{"compound": "C4H20Cl4CoN2O4", "space_group": "P-1", "method": "r²SCAN+U+rVV10", "K0 [GPa]": 19}
{"compound": "Hf1 Sb3 Sc2", "space_group": "I4/mmm", "method": "r²SCAN+rVV10", "K0 [GPa]": 83}
{"compound": "K2 Mn1 O7 V2", "space_group": "P-42_1m", "method": "r²SCAN+U", "K0 [GPa]": 39}
{"compound": "Ca2 La2 N1 Sb2", "space_group": "I4/mmm", "method": "r²SCAN+rVV10", "K0 [GPa]": 64}
{"compound": "Co3 Pd1 Sb8", "space_group": "P2/m", "method": "r2SCAN", "K0 [GPa]": 102}
{"compound": "Hf1 Mo1 O4", "space_group": "C2/m", "method": "r²SCAN+U", "K0 [GPa]": 230}
{"compound": "Ba2 Ga4 Pd3 Zn1", "space_group": "P-4m2", "method": "r2SCAN", "K0 [GPa]": 69}
{"compound": "Rh1 Sn2 Y1", "space_group": "Cmcm", "method": "r2SCAN", "K0 [GPa]": 100}
{"compound": "Mg2In3TiS8", "space_group": "R-3m", "method": "r2SCAN", "K0 [GPa]": 75}
{"compound": "Ag4 S5 Te1", "space_group": "I4/m", "method": "r2SCAN", "K0 [GPa]": 73}
{"compound": "H1 Pd3 Tl1", "space_group": "Pm-3m", "method": "r2SCAN", "K0 [GPa]": 151}
{"compound": "Ir1 Mn4 Zr5", "space_group": "P4/mmm", "method": "r2SCAN", "K0 [GPa]": 97}